Calculated properties

When CdGa4As4Se (R3m) is calculated with DFT-HSE06, the calculated band gap is 1.20 eV.
When V2GaN MAX phase is calculated with DFT-PBEsol, the calculated band gap is 0.00 eV.
When Sc2Ti2O7 (C2/m, #12) is calculated with DFT-HSE06, the calculated band gap is 5.45 eV.
When Pt9Zn2Sb (P4/mmm, #123) is calculated with DFT (LDA), the calculated band gap is 0.00 eV.
We ran DFT-r2SCAN on TiFe2Al5 (I4/mmm, #139) (non-spin-polarized) and found that its calculated band gap is 0.00 eV.
We ran DFT-HSE06 on NaNb3O6 (Immm) and found that its calculated band gap is 0.29 eV.
When Ba2Sb2O7 (P-1) is calculated with DFT-HSE06, the calculated band gap is 3.42 eV.
We ran DFT-HSE06 on ordered Sr0.5Ca0.5O2 (C2/m, #12) and found that its calculated band gap is 4.50 eV.
We ran GW (G0W0 from r2SCAN) on PbHfS3 (Pnma, #62) (start: r²SCAN) and found that its calculated band gap is 2.06 eV.
We ran DFT-HSE06 on LaPrS3 (Pnma) (remark: 4f levels left out) and found that its calculated band gap is 1.66 eV.
When Co7PtSi16 (Fm-3m, #225) is calculated with DFT-r2SCAN, the calculated band gap is 0.00 eV.
We ran r2SCAN+rVV10 on InTe2 (Pnnm, #58) and found that its calculated band gap is 0.00 eV.